Simulation summary

We ran HISS on Sn on Si's site next to Te on Si's site in diamond cubic Si (Fd-3m) (net spin 1 μB at charge +1 and 0 μB at charge 0) (remark: depends on the cell's size; such values missed their lab check) and found that its emission width at 0 K (electron capture at charge +1) is 0.04 eV and its emission width at 0 K (hole capture at charge 0) is 0.05 eV.

We ran harmonic transition-state theory on rev-vdW-DF2 on adsorbed CH2NH2 splitting into adsorbed CH2 and NH2 on the η2-CuAl(001) slab (Al/Cu-terminated, axes b < c < a) (remark: this method missed its lab check on barriers) and found that its log10 of the forward rate constant in s⁻¹ (200 °C) is -1.1, its log10 of the forward rate constant in s⁻¹ (300 °C) is 1.8, its log10 of the forward rate constant in s⁻¹ (400 °C) is 3.8 and its log10 of the backward rate constant in s⁻¹ (300 °C, per site at unit coverages) is -2.9.

When the polar Pca2₁ phase of HfO2 with 6.25 cat.% Mg and 12.5 cat.% Nb (zero external stress, one special quasi-random Hf26Nb4Mg2O64 cell, domain-wall-free switching with interchange of the spacer and polar layers) is calculated with DFT-r2SCAN (remark: not checked against measurements), the switching barrier is 39.0 meV per formula unit, the energy of the reversed state relative to the start, with the dopants left in place is 1.9 meV per formula unit and the spontaneous polarization (half the charge switched along c) is 51.1 μC/cm².

When Cu on Zr's site in monoclinic ZrO2 (P21/c) (net spin 1 μB at charge -2 and 0 μB at charge -3) is calculated with DFT-r2SCAN (remark: the host also self-traps holes; such energies were too low in their lab check), the vertical emission energy if radiative (hole capture at charge -3) is 2.30 eV.

We ran DFT-HSE06 on Co on Si's site near the interface of pseudomorphic Si0.75Ge0.25 on Si(001) (depth 2.1 Å in Si0.75Ge0.25 from interface 1, 4 Si nearest neighbours) (remark: one site in one model) and found that its vertical level above valence band of Si0.75Ge0.25 (charge -1 to -2) is 0.81 eV, its relaxation energy after the vertical transition (charge -1 to -2) is 0.11 eV, its vertical level above valence band of Si0.75Ge0.25 (charge -2 to -1) is 0.58 eV, its relaxation energy after the vertical transition (charge -2 to -1) is 0.11 eV and its mass-weighted displacement ΔQ between the charge states (-1/-2) is 1.8 amu^½ Å.

We ran LAK on r2SCAN geometries on C-doped BP (F-43m, 6.7×10²⁰ cm⁻³, 1.56% of P sites substituted) (periodically repeated neutral dopants, lattice constants fixed at the undoped r2SCAN values, no SOC) (remark: not checked against measurements) and found that its band velocity relative to the undoped band's (corrected for the array's band folding, at the Fermi surface) is 0.99, its spectral weight kept by the unfolded band (at the Fermi surface) is 98 %, its share of the band on C (at the Fermi surface) is 1.5 % and its share of the band on the replaced atom before doping (at the Fermi surface) is 0.9 %.

We ran DFT-r2SCAN on a (010)-oriented hafnium oxide surface (Pca2_1, #29) (polar orthorhombic structure, axes b < c < a, 20.1 Å slab, relaxed in the 1×1 cell, cut between atomic planes 0.71 Å apart, with O outermost on both sides, for the Hf atom 0.99 Å below the outermost atom) and found that its outward displacement from the bulk site is -0.08 Å, its lateral displacement from the bulk site is 0.21 Å, its Bader charge is 2.57 e and its shortest Hf-O distance is 1.976 Å.

When the reaction AlH(CH3)Cl* → AlHCl* + CH3* on Al/Ru-terminated RuAl(110) is calculated with RPBE//rev-vdW-DF2 (remark: this method puts whole depositions too far uphill), the reaction energy (each species adsorbed separately) is -0.02 eV.

When an O atom (of a hydroxyl; neighbours Ga at 1.90 Å (which has 3 O), Zn at 1.95 Å (4 O); H at 0.988 Å; 0.99 Å from the defect) at interstitial H (charge -1; as a hydroxyl; nearest metals Ga at 2.3 Å, Zn at 2.5 Å, Ga at 2.7 Å, Zn at 2.8 Å and Ga at 2.9 Å) in a-GaZnO (Ga:Zn = 2:1) is calculated with LAK ΔSCF on r2SCAN geometries (remark: a learned potential made the glass; metals trap two of the electrons; without the cell's charged background, about 0.2 eV higher per unit of positive charge), the core-level O 1s binding-energy shift (relative to its element's mean in the defect-free film) is 0.60 eV.

We ran DFT-r2SCAN on an O atom (bonded to 3 In; 3.12 Å from the defect) at an O vacancy (charge +2; the missing O was bonded to 3 In; nearest metals In at 2.3 Å, In at 2.4 Å, In at 2.4 Å, In at 3.2 Å and In at 3.5 Å) in a-InZnO (In:Zn = 5:1) (remark: such values missed their lab check; a learned potential made the glass) and found that its quadrupole coupling C_Q of ¹⁷O is 6.15 MHz and its field-gradient asymmetry η is 0.63.

We ran PBEsol at r2SCAN's lattice on a Be atom occupying an In lattice site complexed with an O atom occupying a P lattice site in zinc-blende indium phosphide (charge +2, Cs symmetry, local vibrational mode: the highest of 8 found about its light atoms, shared by the defect's Be and O) and found that its harmonic wavenumber (64-site cell, one k-point) is 1058 cm-1.

When an ordered monolayer of the amine C4H11N (R-NH2 → RNH2*, R = butyl) on bare β-Mo2N(001) is calculated with optB88-vdW on rev-vdW-DF2 geometries (remark: not checked against measurements; r2SCAN+rVV10's magnetism here may be an artefact; the uncoated surface has a lower, rebuilt form; a small difference, which magnifies errors), the reaction energy per added molecule (on going from 3.69 to 5.54 per nm², negative if favourable) is -1.3 eV.

We ran PBEsol on r2SCAN geometries on Sc diffusion via vacancies in OsAl intermetallic (Pm-3m, #221) (from substitutional Sc on the Os sublattice plus an Os vacancy, the most stable pair having Sc on an Al site) (remark: the same calculation in r2SCAN missed its lab check; an upper bound) and found that its activation energy of diffusion at a fixed vacancy concentration is 2.79 eV.

When the reaction Si-O + CH3OH → Si-OCH3 + H-O of one molecule with one Si-O bond in amorphous organosilicate dielectric (SiCOH) containing one -CH3 group per silicon atom (simulated as Si22C22O33H66) (for one 1.63 Å Si–O bond selected for low transition-state energy, attacked Si coordinated by 3 O and 1 C, leaving O by 2 Si, Si–O–Si angle 132°) is calculated with PBE0-D3(BJ) on r2SCAN+rVV10 geometries (remark: not checked against measurements; the glass is a bond-switching model), the energy of the molecule beside the bond before it reacts (relative to the free gas and the empty glass) is -0.49 eV.

When the band of the skeletal bend at N bonded to two C and Si (the higher in wavenumber of 2 such; one mode per cell) at the reacting site before the step O-H* + O-SiH2(NEt2)* → (O)2SiH2* + HNEt2 (earlier: SiH2(NEt2)2 binds at O-H and loses NEt2 as HNEt2) on a-InGaZnO4 terminated by OH at an areal density of 6.9 nm⁻² (1.2 nm² supercell) is calculated with DFT-PBEsol (remark: such values missed their lab check in r2SCAN+rVV10; one small patch, and a learned potential made the glass), the harmonic wavenumber is 484 cm-1.

We ran DFT-r2SCAN on antipolar orthorhombic (Pbca) HfO2 doped with 18.8 cat.% Tb, charge-compensated by oxygen vacancies on 4.69% of the O sites (fully relaxed, single Hf26Tb6O61 SQS) (remark: not checked against measurements; a more distorted form of the stress-free antipolar phase is lower) and found that its shortest edge of the pseudocubic cell is 5.096 Å, its middle edge of the pseudocubic cell is 5.143 Å and its longest edge of the pseudocubic cell is 5.264 Å.

When a wurtzite-phase AlN(0001) layer between two platinum (111) contacts held at the same potential (8 cation planes thick, fcc Pt strained to fit the film, abrupt single-domain model, with 1/3 N added for each outermost cation at its top interface, polarized away from the top interface, at the interface that the polarization points away from) is calculated with r2SCAN+rVV10 (remark: not checked against measurements; an electrode reconstructed), the distance from the film's outermost cations to the electrode's first plane is 2.96 Å, the buckling of the electrode's first plane is 0.75 Å, the Bader charge of the nearer half of the electrode is 2.49 e/nm², the mean Bader charge of the film's outermost N is -1.52 e and the greatest height of the film's N beyond its outermost cations is 1.91 Å.

We ran r2SCAN+rVV10 on the reaction Al-O + HCl → Al-Cl + H-O of one molecule with one Al-O bond in Zr2Al2O7 (amorphous) (attack on the Al of one AlO5 unit, at a 1.83 Å bond selected for a low-lying product, leaving O shared by 2 Al and 1 Zr at 111° and 127° to that bond) (remark: a learned potential made the glass) and found that its calculated gap of the cell at Γ (before the molecule comes) is 3.92 eV.

We ran DFT-r2SCAN on a Si atom occupying a La lattice site complexed with a vacancy on the O sublattice in hexagonal lanthanum oxide (charge +3, at a 4-fold site of O, 6-fold site of O and a 4-fold site of O, C1 symmetry, local vibrational mode: the 3rd highest of 4, mainly a stretch of O-Si) (remark: its lab check passed, but had no case like this) and found that its harmonic wavenumber is 783 cm-1, its harmonic wavenumber (³⁰Si in place of ²⁸Si at the defect's Si) is 780 cm-1 and its harmonic wavenumber (¹⁸O in place of ¹⁶O at an O 1.68 Å from the defect's Si) is 752 cm-1.

When the reaction Ir(C2H4)2(acac)* → Ir(C2H4)(acac)* + C2H4* on Ir(111) precovered with 5.6 NH per nm² (1.61 nm² cell, acac: acetylacetonate) is calculated with optB88-vdW//rev-vdW-DF2 (remark: the same calculation in rev-vdW-DF2 missed its lab check on clean surfaces' barriers; the layer has a lower arrangement that the search missed; the layer rearranges into a higher form than its reference, and a lower one may exist; the search may have missed a lower arrangement of the layer; the clean surface's value is doubtful; it binds differently on the clean surface), the energy of the transition state less that on the clean surface, both relative to the gas is 1.59 eV.

We ran DFT-r2SCAN on a Ga atom (bonded to 4 O; 3.98 Å from the defect) at interstitial H (charge -1; as H on metal; nearest metals In at 1.9 Å, In at 2.0 Å, In at 3.0 Å, Zn at 3.5 Å and Zn at 3.6 Å) in amorphous InGaZnO_x (In/Ga/Zn molar ratio 2/1/3) (remark: such values missed their lab check; a learned potential made the glass; usually not the lowest form at this charge; includes a lasting rearrangement of the glass) and found that its quadrupole coupling C_Q of ⁷¹Ga is -13.1 MHz and its field-gradient asymmetry η is 0.83.

We ran DFT-r2SCAN on an O atom (bonded to 1 Ga and 2 Zn; 2.97 Å from the defect) at an O vacancy (charge 0; the missing O was bonded to 1 Ga and 3 Zn; nearest metals Zn at 1.6 Å, Ga at 1.7 Å, Zn at 2.3 Å, Zn at 2.5 Å and In at 3.2 Å) in amorphous In-Ga-Zn oxide (In:Ga:Zn = 3:2:1) (remark: such values missed their lab check; a learned potential made the glass) and found that its quadrupole coupling C_Q of ¹⁷O is 4.60 MHz and its field-gradient asymmetry η is 0.71.

When the gas-phase protolysis TiCpCl3 + CH3OH → Ti(CH3O)Cl3 + CpH is calculated with ωB97X-D3(BJ), the Ti-O distance (new bond in the first product) is 1.71 Å, the Ti-O Mayer bond order (new bond in the first product) is 1.16, the Hirshfeld charge on the Ti in the first product is 0.48 e, the H-C distance (new bond in the second product) is 1.11 Å and the H-C Mayer bond order (new bond in the second product) is 0.92.

When the etch step (*Ge)SiH(OH)2 + HF(g) + H2O(g) → *GeH + H2O(g) + SiHF(OH)2(g) (HF breaking the last Si-Ge back bond, with H2O as the proton's relay) on Ge(111) with a single hydrogen atom chemisorbed on each first-layer germanium atom (1.25 nm² supercell) is calculated with r2SCAN+rVV10, the length of the new Ge-H bond in the product is 1.54 Å.